With LC-ωPBE-D3(BJ)/SMD//B3LYP-D4 with no outer waters, we obtain for the aqueous conversion of [WO2(C6H5O7)(OH)]²⁻ (distorted octahedral, singlet, ligand bound by 1 alcohol O and 2 carboxyl O, protonated at carboxyl O) to [WO2(C6H5O7)(OH)(H2O)]²⁻ (octahedral, singlet, ligand bound by 1 alcohol O and 1 carboxyl O, protonated at carboxyl O) (balanced by liquid water; ligand, in any protonation state: citrate) (remark: not checked against measurements) a ΔG°(25 °C) of 33.3 kJ mol⁻¹.
Calculations on the aqueous conversion of [InCl(H2O)5]²⁺ (octahedral, singlet) to [InCl(H2O)6]²⁺ (pentagonal bipyramidal, singlet) (balanced by liquid water) with LC-ωPBE-D3(BJ)/SMD//B3LYP-D4 with no outer waters (remark: not checked against measurements) yield a ΔG°(25 °C) of 24.8 kJ mol⁻¹.
With PBE0-D3(BJ)/SMD//B3LYP-D4 with no outer waters, we obtain for the aqueous conversion of [La(HO2)3(H2O)3] (roughly tricapped trigonal prismatic, singlet, ligand bound by 3 O and 3 OH, protonated at coordinated O ×3) to [La(HO2)3(H2O)3] (dodecahedral, singlet, ligand bound by 3 O and 2 OH, protonated at O and coordinated O ×2) (ligand, in any protonation state: peroxide) (remark: not checked against measurements) a ΔG°(25 °C) of 16.8 kJ mol⁻¹.
With PBE0-D3(BJ)/SMD//B3LYP-D4 with no outer waters, we obtain for the aqueous conversion of [Cu(C3H6NO2)(H2O)4]⁺ (octahedral, doublet, ligand bound by 1 amine N and 1 carboxyl O) to [Cu(C3H6NO2)(H2O)2]⁺ (square planar, doublet, ligand bound by 1 amine N and 1 carboxyl O) (balanced by liquid water; ligand, in any protonation state: β-alaninate) (remark: not checked against measurements) a ΔG°(25 °C) of 7.3 kJ mol⁻¹.
With PBE0-D3(BJ)/SMD//B3LYP-D4 with no outer waters, we obtain for the aqueous conversion of [TiBr(OH)3(H2O)2] (distorted octahedral, singlet) to [TiBr(OH)3] (tetrahedral, singlet) (balanced by liquid water) (remark: not checked against measurements) a ΔG°(25 °C) of -1.5 kJ mol⁻¹.
Calculations on the aqueous conversion of [NbOF3(H2O)2] (distorted octahedral, singlet) to [NbOF3(H2O)] (square pyramidal, singlet) (water gained or lost referenced to the liquid) with LC-ωPBE-D3(BJ)/SMD//B3LYP-D4 with no outer waters (remark: not checked against measurements) yield a ΔG°(25 °C) of 14.9 kJ mol⁻¹.
With LC-ωPBE-D3(BJ)/SMD//B3LYP-D4 with no outer waters, we obtain for the aqueous conversion of [ZrF(OH)3(H2O)2] (distorted octahedral, singlet) to [ZrF(OH)3(H2O)3] (pentagonal bipyramidal, singlet) (balanced by liquid water) (remark: not checked against measurements) a ΔG°(25 °C) of 35.6 kJ mol⁻¹.
Calculations on the aqueous conversion of [Fe(HP2O7)(OH)(H2O)3]⁻ (octahedral, sextet, ligand bound by 2 phosphoryl O, protonated at phosphoryl O) to [Fe(P2O7)(H2O)4]⁻ (octahedral, sextet, ligand bound by 2 phosphoryl O) (balanced by liquid water; ligand, in any protonation state: pyrophosphate) with LC-ωPBE-D3(BJ)/SMD//B3LYP-D4 with no outer waters (remark: not checked against measurements) yield a ΔG°(25 °C) of 5.3 kJ mol⁻¹.
With r2SCAN-D4/SMD//B3LYP-D4 with no outer waters, we obtain for the aqueous conversion of [Hg(CH3N5)(OH)(H2O)2]⁺ (distorted seesaw, singlet, ligand bound by 1 ring N, protonated at ring N) to [Hg(CH3N5)(OH)(H2O)]⁺ (T-shaped, singlet, ligand bound by 1 ring N, protonated at ring N) (balanced by liquid water; ligand, in any protonation state: 5-aminotetrazolate) (remark: not checked against measurements) a ΔG°(25 °C) of -4.3 kJ mol⁻¹.
Calculations on the aqueous conversion of [Sn(NO3)(H2O)3]⁺ (roughly square pyramidal, singlet, ligand bound by 2 O) to [Sn(NO3)(H2O)4]⁺ (square pyramidal, singlet, ligand bound by 1 O) (balanced by liquid water; ligand, in any protonation state: nitrate) with r2SCAN-D4/SMD//B3LYP-D4 with no outer waters (remark: not checked against measurements) yield a ΔG°(25 °C) of 14.6 kJ mol⁻¹.
With PBE0-D3(BJ)/SMD//B3LYP-D4 with no outer waters, we obtain for the aqueous conversion of [Mn(HO2)2(H2O)4]⁺ (octahedral, quintet, ligand bound by 2 O, protonated at O ×2) to [Mn(HO2)(H2O2)(OH)(H2O)3]⁺ (octahedral, quintet, ligand bound by 1 O and 1 OH, protonated at O ×2 and coordinated O) (balanced by liquid water; ligand, in any protonation state: peroxide) (remark: not checked against measurements) a ΔG°(25 °C) of 16.7 kJ mol⁻¹.
With LC-ωPBE-D3(BJ)/SMD//B3LYP-D4 with no outer waters, we obtain for the aqueous conversion of [La(NH3)(H2O)7]³⁺ (square antiprismatic, singlet) to [La(NH3)(H2O)8]³⁺ (tricapped trigonal prismatic, singlet) (water gained or lost referenced to the liquid) (remark: not checked against measurements) a ΔG°(25 °C) of 9.1 kJ mol⁻¹.
Calculations on the aqueous conversion of [Mn(HO2)3(H2O)3]⁻ (octahedral, sextet, ligand bound by 2 O and 1 OH, protonated at O ×2 and coordinated O) to [Mn(HO2)3(H2O)3]⁻ (octahedral, sextet, ligand bound by 3 O, protonated at O ×3) (ligand, in any protonation state: peroxide) with ωB97M-V/SMD//B3LYP-D4 with 12 explicit outer waters and a learned potential's vibrations (remark: not checked against measurements; unsure by about 10 kJ/mol) yield a ΔG°(25 °C) of 21.0 kJ mol⁻¹.
Calculations on the aqueous conversion of [Ag(C2H8N2)(H2O)2]⁺ (roughly tetrahedral, singlet, ligand bound by 2 amine N) to [Ag(C2H8N2)(H2O)]⁺ (trigonal planar, singlet, ligand bound by 2 amine N) (balanced by liquid water; ligand, in any protonation state: ethylenediamine) with LC-ωPBE-D3(BJ)/SMD//B3LYP-D4 with no outer waters (remark: not checked against measurements) yield a ΔG°(25 °C) of -10.1 kJ mol⁻¹.
Calculations on the aqueous conversion of [Ti(C6H11NO4)(OH)2] (octahedral, singlet, ligand bound by 1 alcohol O, 1 alcohol OH, 1 amine N and 1 carboxyl O, protonated at coordinated alcohol O) to [Ti(C6H10NO4)(OH)(H2O)] (octahedral, singlet, ligand bound by 2 alcohol O, 1 amine N and 1 carboxyl O) (balanced by liquid water; ligand, in any protonation state: bicinate) with ωB97M-V/SMD//B3LYP-D4 with 12 explicit outer waters and a learned potential's vibrations (remark: not checked against measurements; unsure by about 10 kJ/mol) yield a ΔG°(25 °C) of 8.0 kJ mol⁻¹.
With LC-ωPBE-D3(BJ)/SMD//B3LYP-D4 with no outer waters, we obtain for the aqueous conversion of [Ni(C3H6NO3)(H2O)4]⁺ (octahedral, triplet, ligand bound by 1 amine N and 1 carboxyl O, protonated at alcohol O) to [Ni(C3H6NO3)(H2O)3]⁺ (octahedral, triplet, ligand bound by 1 alcohol OH, 1 amine N and 1 carboxyl O, protonated at coordinated alcohol O) (balanced by liquid water; ligand, in any protonation state: L-serinate) (remark: not checked against measurements) a ΔG°(25 °C) of -4.6 kJ mol⁻¹.
Calculations on the aqueous conversion of [Pb(C6H5N3)(H2O)4]²⁺ (roughly square pyramidal, singlet, ligand bound by 1 ring N, protonated at ring N) to [Pb(C6H5N3)(H2O)3]²⁺ (seesaw, singlet, ligand bound by 1 ring N, protonated at ring N) (balanced by liquid water; ligand, in any protonation state: benzotriazole) with ωB97M-V/SMD//B3LYP-D4 with no outer waters (remark: not checked against measurements) yield a ΔG°(25 °C) of 0.7 kJ mol⁻¹.
Calculations on the aqueous conversion of [Mn(C2H6O7P2)(H2O)4] (octahedral, sextet, ligand bound by 2 phosphoryl O, protonated at alcohol O and phosphoryl O ×2) to [Mn(C2H6O7P2)(H2O)3] (trigonal bipyramidal, sextet, ligand bound by 2 phosphoryl O, protonated at alcohol O and phosphoryl O ×2) (balanced by liquid water; ligand, in any protonation state: 1-hydroxyethane-1,1-diphosphonate) with r2SCAN-D4/SMD//B3LYP-D4 with no outer waters (remark: not checked against measurements) yield a ΔG°(25 °C) of 15.7 kJ mol⁻¹.
Calculations on the aqueous conversion of [Co(NH3)(H2O)5]³⁺ (octahedral, singlet) to [Co(NH3)(H2O)5]³⁺ (octahedral, quintet) with PBE0-D3(BJ)/SMD//B3LYP-D4 with no outer waters (remark: not checked against measurements) yield a ΔG°(25 °C) of 23.1 kJ mol⁻¹.
Calculations on the aqueous conversion of [V(NH3)(H2O)5]³⁺ (octahedral, triplet) to [V(NH3)(H2O)6]³⁺ (capped octahedral, triplet) (balanced by liquid water) with r2SCAN-D4/SMD//B3LYP-D4 with no outer waters (remark: not checked against measurements) yield a ΔG°(25 °C) of 24.7 kJ mol⁻¹.
Calculations on the aqueous conversion of [Ni(C4H3O6)(H2O)3]⁻ (octahedral, triplet, ligand bound by 1 alcohol O and 2 carboxyl O, protonated at alcohol O) to [Ni(C4H3O6)(H2O)3]⁻ (octahedral, triplet, ligand bound by 1 alcohol O, 1 alcohol OH and 1 carboxyl O, protonated at coordinated alcohol O) (ligand, in any protonation state: L-tartrate) with ωB97M-V/SMD//B3LYP-D4 with no outer waters (remark: not checked against measurements) yield a ΔG°(25 °C) of 4.4 kJ mol⁻¹.
Calculations on the aqueous conversion of [InCl2(H2O)4]⁺ (octahedral, singlet) to [InCl2(H2O)5]⁺ (pentagonal bipyramidal, singlet) (balanced by liquid water) with r2SCAN-D4/SMD//B3LYP-D4 with no outer waters (remark: not checked against measurements) yield a ΔG°(25 °C) of 19.5 kJ mol⁻¹.
With PBE0-D3(BJ)/SMD//B3LYP-D4 with no outer waters, we obtain for the aqueous conversion of [Fe(OH)(H2O)5]⁺ (octahedral, quintet) to [Fe(OH)(H2O)4]⁺ (trigonal bipyramidal, quintet) (water gained or lost referenced to the liquid) (remark: not checked against measurements) a ΔG°(25 °C) of -0.5 kJ mol⁻¹.
Calculations on the aqueous conversion of [Y(C6H5O7)(H2O)5] (dodecahedral, singlet, ligand bound by 1 alcohol OH and 2 carboxyl O, protonated at coordinated alcohol O) to [Y(C6H5O7)(H2O)4] (capped trigonal prismatic, singlet, ligand bound by 1 alcohol OH and 2 carboxyl O, protonated at coordinated alcohol O) (balanced by liquid water; ligand, in any protonation state: citrate) with ωB97M-V/SMD//B3LYP-D4 with no outer waters (remark: not checked against measurements) yield a ΔG°(25 °C) of 14.7 kJ mol⁻¹.